Simulation summary

## hexagonal ZnSe(10$\bar{1}$0) surface, film thickness 14.0 Å
HSE06@PBE results
calculated E$_{gap}$: 2.5 eV
experiment: bulk ZnSe (wurtzite, P63mc): band gap 2.8 eV (300 K, direct)

## ScGaN2 in R-3m, neutral N vacancy, 28-atom cell, from the pure elements
PET-OMat-S (machine-learned potential) results
formation energy E$_f$: 3.1 eV

## KRbAgAlF6 in F-43m
PBE results
remark: doubtful: it includes the strain energy of another functional's geometry
E$_f$: -2.8 eV atom⁻¹

## CSi3 in P3m1, (11-20) surface, 6.8 Å film
PBE+D3(BJ) results
remark: doubtful: it includes the strain energy of another functional's geometry
surface energy: 0.9 J m-2

## ordered ScAuSn$_{0.5}$Ge$_{0.5}$ in P$\bar{4}$m2
PBEsol results
E$_f$: -0.8 eV atom⁻¹

## La$_2$H$_5$ in I4$_1$/amd, neutral lanthanum vacancy (V$_{La}$), La-rich limit, 28-atom supercell
MACE-MPA-0 (machine-learned potential) results
formation energy E$_f$: 2.9 eV

## SiH in P$\bar{3}$m1, 2D form, 2 ML
LDA results
calculated smallest direct gap: 2.182 eV

## Li2In2SeS3 in C2, P substituting for S (site 2 of 2), 16.7% P
HSE06 results
calculated electronic gap between occupied and empty levels: 1.145 eV
net spin magnetisation per cell: 1 μB
max. atomic spin moment m$_s$: 0.362 μB